DFT results

cubic WN in Pm-3m, cubic, hafnium impurity atoms dissolved, chemical-potential range limited by precipitation of the pure elements or by vacancies forming spontaneously, without other compounds as competing phases by optB86b-vdW on r2SCAN geometries (remark: not checked against measurements; this route is in doubt) => equilibrium interstitial diffusion activation energy Q in the W-rich limit, measured from its lowest-energy site 6.17 eV, equilibrium interstitial diffusion activation energy Q in the N-rich limit, measured from its lowest-energy site 6.72 eV
hexagonal WC in P-6m2, hexagonal, cadmium impurity atoms dissolved, chemical-potential range limited by precipitation of the pure elements or by vacancies forming spontaneously, without other compounds as competing phases by RPBE on r2SCAN geometries (remark: not checked against measurements) => equilibrium interstitial diffusion activation energy Q in the W-rich limit, measured from its lowest-energy site 9.69 eV, equilibrium interstitial diffusion activation energy Q in the C-rich limit, measured from its lowest-energy site 10.09 eV